{"compound": "YZn4Si2", "space_group": "Cmmm", "method": "r²SCAN", "yttrium 4d occupation number per atom": 2.5, "yttrium 4d band centre (filled states only, Fermi level at zero) [eV]": -3.25, "zinc 3d occupation number per atom": 10, "zinc 3d band centre (filled states only, Fermi level at zero) [eV]": -8.27, "silicon 3p occupation number per atom": 3.5, "silicon 3p band centre (filled states only, Fermi level at zero) [eV]": -4.20}
{"compound": "Tl2Te", "space_group": "C2/c", "method": "r²SCAN+rVV10", "theoretical min. direct gap (incl. SOC) [eV]": 0.57}
{"compound": "CrTeSe4", "space_group": "C2/m", "method": "r²SCAN+rVV10", "bulk/shear modulus ratio": 1.56, "speed of longitudinal sound waves [km/s]": 3.35, "speed of sound (transverse waves) [km/s]": 1.97, "Debye-averaged speed of sound [km/s]": 2.18, "Θ_D [K]": 224, "theoretical minimum κ_L [W/(m K)]": 0.48}
{"compound": "Ni5ZnAl2", "space_group": "Cmmm", "method": "r²SCAN", "remark": "metallic, and in good metals electrons carry most of the heat", "carrier thermal conductivity at 300 K according to the Wiedemann–Franz law [W/(m K)]": 59, "bulk/shear modulus ratio": 2.00, "speed of longitudinal sound waves [km/s]": 6.42, "speed of sound (transverse waves) [km/s]": 3.52, "Debye-averaged speed of sound [km/s]": 3.92, "Θ_D [K]": 521, "theoretical minimum κ_L [W/(m K)]": 1.5}
{"compound": "YMg11Cu", "space_group": "C2/m", "method": "r²SCAN", "absorption cross section per unit volume of a small sphere in water from 400 to 700 nm [μm²/μm³]": 10, "absorption cross section per unit volume of a small sphere in water from 700 to 1350 nm [μm²/μm³]": 3.1}
{"compound": "GaCrTi3Se8", "space_group": "R3m", "method": "r²SCAN+SOC", "magnetic anisotropy energy density [MJ/m³]": 0.0045, "magneto-crystalline anisotropy energy E_MCA [meV per magnetic atom]": 0.0020}
{"compound": "NaEuTiNbO6F", "space_group": "Imma", "method": "r²SCAN", "V_zz(F) [×10²¹ V/m²]": 1.02, "F-site field-gradient asymmetry parameter": 0.78}
{"compound": "La4MgAg", "space_group": "P4/mmm", "method": "r²SCAN", "minimum lanthanum–silver bond distance d_min [Å]": 3.30, "minimum lanthanum–magnesium bond distance d_min [Å]": 3.43}
{"compound": "Y3AgZn8", "space_group": "R3m", "method": "r²SCAN", "average net Bader charge per Y atom [e]": 1.51, "average net Bader charge per Ag atom [e]": -0.44, "average net Bader charge per Zn atom [e]": -0.51}
{"compound": "W3O7F", "space_group": "Cmmm", "method": "r²SCAN+U", "stiffness coefficient c44 [GPa]": 65.2, "stiffness coefficient c55 [GPa]": 68.1, "stiffness coefficient c66 [GPa]": 143}
{"compound": "SbCNS3F6", "space_group": "P-1", "method": "HSE06", "largest unsigned sphere-projected magnetic moment among sulfur sites [μ_B]": 0.19}
{"compound": "CuV3(PO4)6", "space_group": "R3", "method": "r²SCAN", "mean atoms-in-molecules (AIM) basin volume for Cu [Å3]": 7.3, "mean atoms-in-molecules (AIM) basin volume for V [Å3]": 6.1, "mean atoms-in-molecules (AIM) basin volume for P [Å3]": 2.8, "mean atoms-in-molecules (AIM) basin volume for O [Å3]": 15.3}
{"compound": "SiAsPo3", "space_group": "R-3", "method": "r²SCAN+rVV10", "imaginary part of the dielectric constant due to interband transitions at 3 eV": 19, "imaginary part of the dielectric constant due to interband transitions at 5 eV": 7.3}
{"compound": "Ag6MgBr8", "space_group": "Fm-3m", "method": "r²SCAN+SOC", "VB spin splitting [meV]": 0.00, "valence-band spin-splitting coefficient α [eV Å]": 0.00, "conduction-band spin splitting [meV]": 0.00, "conduction-band spin-splitting coefficient α [eV Å]": 0.00}
{"compound": "C4H10Cl2GaN", "space_group": "P21/c", "method": "HSE06", "theoretical smallest direct band-gap energy E_g,dir [eV]": 6.18, "theoretical fundamental gap including spin–orbit effects [eV]": 6.17}
{"compound": "C8H18Cu3N12O6S2", "space_group": "P-1", "method": "HSE06", "largest unsigned sphere-projected magnetic moment among copper sites [μ_B]": 0.71}